B substituting for Si at the tetragonal MoSi₂(110)/Ta-terminated WC-type TaN(0001) coincidence interface, solute coverage 1 atom per 0.71 nm², 4:9 coincidence cell, 0.1° rotation, TaN strained 2.8% and 2.5%; RPBE (remark: the same calculation in r2SCAN missed its lab check; an idealized interface, with no sites tried inside the TaN; the conductor would break within itself first); Rice-Wang change in cleavage work per impurity atom (negative when embrittling), impurity left on the TaN side of the cleaved interface: 0.20 eV
Pd segregant at the N-terminated Cu(111)/WC-type TaN(0001) coincidence interface, solute coverage 1 atom per 0.66 nm², 4:3 coincidence cell, 30° rotation, TaN strained -0.6% and -0.6%; RPBE (remark: the same calculation in r2SCAN missed its lab check; an idealized interface, with no sites tried inside the TaN; the fracture surfaces are metastable); Rice-Wang change in work of separation per solute atom, solute on the Cu fracture surface (negative if embrittling): -0.07 eV
oxygen at the coincidence-lattice interface between Cu(111) and the C-terminated (-1-1-1) face of cubic 3C-SiC, solute coverage 1 atom per 0.72 nm², 13:9 coincidence cell, 13.9° rotation, SiC strained -1.4% and -1.4%; DFT-r2SCAN (remark: this method missed its lab check; an idealized interface, with no sites tried inside the SiC); Rice-Wang change in work of separation per solute atom, solute on the Cu fracture surface (negative if embrittling): -0.84 eV; change in work of separation per area for cleavage that leaves the solute on copper: -0.19 J m-2
NiAl (CsCl prototype), Σ3 (111)[1-10] symmetric tilt grain boundary, Mn on Al site, areal solute density 1/0.57 nm⁻²; RPBE (remark: not checked against measurements); Rice-Wang ΔW_sep per solute, most favorable free-surface site on either side of the fracture (< 0 embrittling): -0.08 eV
Ru at the Σ13 (510)[001] symmetric tilt grain boundary in bcc Mo, one solute atom per 0.76 nm²; DFT-PBEsol (remark: only its sign in r2SCAN was checked against measurements); Rice-Wang ΔW_sep per solute, most favorable free-surface site on either side of the fracture (< 0 embrittling): -0.31 eV
O at the coincidence interface of Cu(001) with TiN(001), one solute atom per 0.83 nm², matched at 13:9 surface cells, rotated by 33.7°, TiN strained by 1.5% and 1.5%; DFT-r2SCAN (remark: this method missed its lab check; an idealized interface, with no sites tried inside the TiN); Rice-Wang change in work of separation per solute atom, solute on the Cu fracture surface (negative if embrittling): -0.80 eV; change in work of separation per area for cleavage that leaves the solute on copper: -0.15 J m-2
B substituting for Si at the (114)[1-10] symmetric tilt grain boundary in C11b WSi2, one solute atom per 0.82 nm²; DFT-r2SCAN (remark: not checked against measurements); Rice-Wang ΔW_sep per solute, most favorable free-surface site on either side of the fracture (< 0 embrittling): 0.16 eV; solute-induced change in work of separation, with the solute at its most stable site on either fracture surface: 0.03 J m-2; free surface segregation energy E_seg (bulk WSi₂ substitutional reference, solute in its lowest-energy site on either fracture surface, exothermic negative): -1.10 eV
C at the coincidence-lattice interface between Rh(111) and Si-terminated 3C-SiC(111), solute coverage 1 atom per 0.75 nm², 4:3 coincidence cell, 30° rotation, SiC strained 0.7% and 0.7%; RPBE (remark: the same calculation in r2SCAN missed its lab check; an idealized interface, with no sites tried inside the SiC; the conductor would break within itself first; includes a transfer of charge that parted faces wouldn't have); Rice-Wang change in cleavage work per impurity atom (negative when embrittling), impurity left on the SiC side of the cleaved interface: -0.02 eV
chlorine at the Σ3 (111)[1-10] symmetric tilt grain boundary in fcc copper, areal solute density 1/0.66 nm⁻²; RPBE (remark: only its sign in r2SCAN was checked against measurements); Rice-Wang ΔW_sep per solute, most favorable free-surface site on either side of the fracture (< 0 embrittling): -3.44 eV
O at the (21-31) twin boundary in hcp Ru, one solute atom per 0.93 nm²; DFT-PBEsol (remark: only its sign in r2SCAN was checked against measurements); Rice-Wang ΔW_sep per solute, most favorable free-surface site on either side of the fracture (< 0 embrittling): -2.48 eV
Cl segregated at the Σ9 (114)[1-10] symmetric tilt grain boundary in fcc Rh, areal solute density 1/1.23 nm⁻²; RPBE (remark: only its sign in r2SCAN was checked against measurements; the fracture surfaces are metastable); solute-induced change in the work of separation per solute atom in the Rice-Wang model, solute staying where cleavage leaves it (negative = embrittling): -3.12 eV
interstitial N at the coincidence interface of Al-terminated θ-CuAl2(001) with two sheets of graphene, one solute atom per 1.08 nm², matched at 3:20 surface cells, rotated by 15°, graphene strained by 3.5% and -0.4%; r²SCAN+rVV10 (remark: the same calculation in r2SCAN missed its lab check; an idealized interface, with no sites tried inside the graphene; may not be fully relaxed); change in ideal cleavage energy per impurity atom with the impurity staying on graphene (Rice–Wang, negative if weakening): 5.48 eV; change in the work of separation per area (solute on the graphene fracture surface): 0.82 J/m²
Si at the coincidence interface of Mo(110) with TiN(001), one solute atom per 0.84 nm², matched at 12:10 surface cells, rotated by 26.2°, TiN strained by -1.9% and -4.1%; DFT-PBEsol (remark: the same calculation in r2SCAN missed its lab check; an idealized interface, with no sites tried inside the TiN; the fracture surfaces are metastable); Rice-Wang change in cleavage work per impurity atom (negative when embrittling), impurity left on the TiN side of the cleaved interface: 3.18 eV
interfacial B in the Ir(111)/Si₃N₄(0001) coincidence interface (beta polymorph of Si₃N₄), solute coverage 1 atom per 1.60 nm², 25:3 coincidence cell, 30° rotation, Si₃N₄ strained 3.2% and 3.2%; RPBE (remark: the same calculation in r2SCAN missed its lab check; an idealized interface, with no sites tried inside the Si3N4; the fracture surfaces are metastable; includes a transfer of charge that parted faces wouldn't have); Rice-Wang change in cleavage work per impurity atom (negative when embrittling), impurity left on the Si₃N₄ side of the cleaved interface: 1.43 eV
titanium at the Σ3 (111)[1-10] symmetric tilt grain boundary in fcc iridium, areal solute density 1/0.77 nm⁻²; DFT-PBEsol (remark: only its sign in r2SCAN was checked against measurements); Rice-Wang ΔW_sep per solute, most favorable free-surface site on either side of the fracture (< 0 embrittling): -0.29 eV
MnP-type NiSi with S substituted on Ni sites at the (101) twin boundary, areal solute density 1/1.01 nm⁻²; DFT-r2SCAN (remark: not checked against measurements; the fracture surfaces are metastable); Rice-Wang ΔW_sep per solute, most favorable free-surface site on either side of the fracture (< 0 embrittling): -2.56 eV; solute-induced change in work of separation, with the solute at its most stable site on either fracture surface: -0.41 J m-2; free surface segregation energy E_seg (bulk NiSi substitutional reference, solute in its lowest-energy site on either fracture surface, exothermic negative): -4.40 eV
interstitial O at the Si-terminated CoSi₂(111) ∥ N-terminated WC-prototype TaN(0001) coincidence interface, solute coverage 1 atom per 0.86 nm², 7:12 coincidence cell, 10.9° rotation, TaN strained -2.2% and -2.2%; DFT-PBEsol (remark: the same calculation in r2SCAN missed its lab check; an idealized interface, with no sites tried inside the TaN; a lower structure may exist; the clean interface may be only metastable; the fracture surfaces are metastable; a lower, rearranged form isn't counted; the conductor would break within itself first); Rice-Wang change in cleavage work per impurity atom (negative when embrittling), impurity left on the TaN side of the cleaved interface: -0.90 eV
RhAl (CsCl prototype), Σ3 (111)[1-10] symmetric tilt grain boundary, Cu on Rh site, areal solute density 1/0.61 nm⁻²; RPBE (remark: not checked against measurements; the fracture surfaces are metastable); Rice-Wang ΔW_sep per solute, most favorable free-surface site on either side of the fracture (< 0 embrittling): -1.07 eV
interfacial Bi in the Cu(111)/Si₃N₄(0001) coincidence interface (beta polymorph of Si₃N₄), solute coverage 1 atom per 0.50 nm², 9:1 coincidence cell, 0° rotation, Si₃N₄ strained -0.3% and -0.3%; DFT-PBEsol (remark: the same calculation in r2SCAN missed its lab check; an idealized interface, with no sites tried inside the Si3N4; the conductor would break within itself first; the fracture surfaces are metastable); Rice-Wang change in work of separation per solute atom, solute on the Cu fracture surface (negative if embrittling): -2.02 eV
O occupying an interstitial site at the coincidence boundary between Al₃Sc(111) and N-terminated TiN(111), solute coverage 1 atom per 0.87 nm², 1:4 coincidence cell, 0° rotation, TiN strained -3.4% and -3.4%; RPBE (remark: the same calculation in r2SCAN missed its lab check; an idealized interface, with no sites tried inside the TiN; the fracture surfaces are metastable; the conductor would break within itself first); Rice-Wang change in cleavage work per impurity atom (negative when embrittling), impurity left on the Al₃Sc side of the cleaved interface: -0.73 eV
interfacial Si in the Mo(110)/Si₃N₄(0001) coincidence interface (beta polymorph of Si₃N₄), solute coverage 1 atom per 1.05 nm², 15:2 coincidence cell, 19.5° rotation, Si₃N₄ strained 3.6% and 1.5%; DFT-r2SCAN (remark: this method missed its lab check; an idealized interface, with no sites tried inside the Si3N4; the fracture surfaces are metastable; includes a transfer of charge that parted faces wouldn't have); Rice-Wang change in cleavage work per impurity atom (negative when embrittling), impurity left on the Si₃N₄ side of the cleaved interface: 0.17 eV; W_sep(segregated) − W_sep(clean) per unit area, solute on the Si₃N₄ fracture surface: 0.03 J m-2
interstitial C at the coincidence interface of Pnma NiSi(010) with two sheets of graphene, one solute atom per 1.13 nm², matched at 4:21 surface cells, rotated by 12.6°, graphene strained by 2.4% and 1%; RPBE+D4 (remark: the same calculation in r2SCAN missed its lab check; an idealized interface, with no sites tried inside the graphene); change in ideal cleavage energy per impurity atom with the impurity staying on graphene (Rice–Wang, negative if weakening): 5.79 eV
P at the coincidence interface of Ir(111) with Ti-terminated TiN(111), one solute atom per 1.02 nm², matched at 16:13 surface cells, rotated by 13.9°, TiN strained by 0.8% and 0.8%; DFT-PBEsol (remark: the same calculation in r2SCAN missed its lab check; an idealized interface, with no sites tried inside the TiN; the conductor would break within itself first); Rice-Wang change in work of separation per solute atom, solute on the Ir fracture surface (negative if embrittling): -2.26 eV
Ru at the coincidence interface of Cu(111) with N-terminated wurtzite AlN(000-1), one solute atom per 0.72 nm², matched at 13:9 surface cells, rotated by 13.9°, AlN strained by -2.2% and -2.2%; DFT-PBEsol (remark: the same calculation in r2SCAN missed its lab check; an idealized interface, with no sites tried inside the AlN; the fracture surfaces are metastable; a lower, rearranged form isn't counted; the conductor would break within itself first); Rice-Wang change in work of separation per solute atom, solute on the Cu fracture surface (negative if embrittling): 0.26 eV
Ti substitution for Cu at the (101)[010] symmetric tilt GB in CuAl₂ (θ phase), areal solute density 1/0.92 nm⁻²; DFT-PBEsol (remark: not checked against measurements; a lower structure of the clean boundary exists); solute-induced change in the work of separation per solute atom in the Rice-Wang model, solute staying where cleavage leaves it (negative = embrittling): -0.06 eV
atom of chlorine replacing aluminum at the coincidence interface joining the (110) face of NiAl to the (0001) face of ruthenium, Γ = 1/0.93 atoms/nm², 8:15 interface supercell, twisted by 30°, Ru lattice strained -0.2% and -2.2%; RPBE (remark: the same calculation in r2SCAN missed its lab check; an idealized interface, with no sites tried inside the Ru; the conductor would break within itself first); Rice-Wang change in cleavage work per impurity atom (negative when embrittling), impurity left on the NiAl side of the cleaved interface: -3.23 eV
O at the coincidence interface of Rh(111) with O-terminated α-quartz SiO2(0001), solute coverage 1 atom per 0.81 nm², 13:4 coincidence cell, 13.9° rotation, SiO₂ strained -1.5% and -1.5%; DFT-PBEsol (remark: the same calculation in r2SCAN missed its lab check; an idealized interface, with no sites tried inside the SiO2; the fracture surfaces are metastable; the bare oxygen-rich face may have a lower form); Rice-Wang change in work of separation per solute atom, solute on the Rh fracture surface (negative if embrittling): -1.24 eV
Sb substituting for Si at the tetragonal WSi₂(110)/Ta-terminated WC-type TaN(0001) coincidence interface, solute coverage 1 atom per 0.71 nm², 4:9 coincidence cell, 0.2° rotation, TaN strained 3.1% and 2.3%; DFT-PBEsol (remark: the same calculation in r2SCAN missed its lab check; an idealized interface, with no sites tried inside the TaN; the conductor would break within itself first); Rice-Wang change in cleavage work per impurity atom (negative when embrittling), impurity left on the WSi₂ side of the cleaved interface: -2.18 eV
Cl substituting for Ni at the Σ5 (210)[001] symmetric tilt grain boundary in fluorite NiSi₂, areal solute density 1/1.30 nm⁻²; DFT-r2SCAN (remark: not checked against measurements; a lower, rearranged form isn't counted; the cut leaves faces that lie above the crystal's plain ones); Rice-Wang ΔW_sep per solute, most favorable free-surface site on either side of the fracture (< 0 embrittling): -3.22 eV; solute-induced change in work of separation, with the solute at its most stable site on either fracture surface: -0.40 J m-2; free surface segregation energy E_seg (bulk NiSi₂ substitutional reference, solute in its lowest-energy site on either fracture surface, exothermic negative): -6.79 eV
tungsten at the coincidence-lattice interface between Ru(0001) and the Si-terminated (111) face of cubic 3C-SiC, solute coverage 1 atom per 0.76 nm², 4:3 coincidence cell, 30° rotation, SiC strained 1.4% and 1.4%; DFT-r2SCAN (remark: this method missed its lab check; an idealized interface, with no sites tried inside the SiC; includes a transfer of charge that parted faces wouldn't have); Rice-Wang change in cleavage work per impurity atom (negative when embrittling), impurity left on the SiC side of the cleaved interface: 2.89 eV; W_sep(segregated) − W_sep(clean) per unit area, solute on the SiC fracture surface: 0.61 J m-2
P replacing Si at the (114)[1-10] STGB in C11b MoSi₂, areal solute density 1/0.81 nm⁻²; DFT-r2SCAN (remark: not checked against measurements; the host has moments that may be an artifact; the fracture surfaces are metastable); Rice-Wang ΔW_sep per solute, most favorable free-surface site on either side of the fracture (< 0 embrittling): -0.49 eV; solute-induced change in work of separation, with the solute at its most stable site on either fracture surface: -0.10 J m-2; free surface segregation energy E_seg (bulk MoSi₂ substitutional reference, solute in its lowest-energy site on either fracture surface, exothermic negative): -0.93 eV
C at the coincidence interface of Ir(111) with Ti(0001), one solute atom per 1.02 nm², matched at 16:13 surface cells, rotated by 13.9°, Ti strained by 2.7% and 2.7%; DFT-PBEsol (remark: the same calculation in r2SCAN missed its lab check; an idealized interface, with no sites tried inside the Ti; the interface's composition is only metastable; a lower structure may exist; the conductor would break within itself first); Rice-Wang change in work of separation per solute atom, solute on the Ti fracture surface (negative if embrittling): -1.02 eV